[RPBE//r2SCAN+rVV10] α-cristobalite SiO₂(101) terminated by 4.9 non-geminal single silanol groups per nm², reaction O-SiMe3* + Sn(NMe2)4 → O-Sn(NMe2)3* + SiMe3(NMe2) (inhibitor's displacement; following O-H* + SiMe3(NMe2) → O-SiMe3* + HNMe2; the grafted Si is bonded to one O of the surface), 1.63 nm² surface cell (remark: not checked against measurements; a lower path may exist): activation barrier from the adsorbed state = 3.31 eV, energy of the transition state above the separated reactants = 3.46 eV, activation energy of the reverse reaction starting from the adsorbed products = 1.16 eV
[RPBE//r2SCAN+rVV10] clean Si(001)-2×1, reaction SiHCl3(g) → SiCl3* + H* (dissociative adsorption) at the two atoms of one dimer (bare Si and bare Si), 2.36 nm² cell (remark: r2SCAN+rVV10 missed its lab check on barriers): activation barrier from the adsorbed state = 0.44 eV, energy of the transition state above the separated reactants = 0.60 eV, reverse barrier height Eb,rev = 2.13 eV, energetic span δE, max(Ej − Ei) with state j after state i = 0.60 eV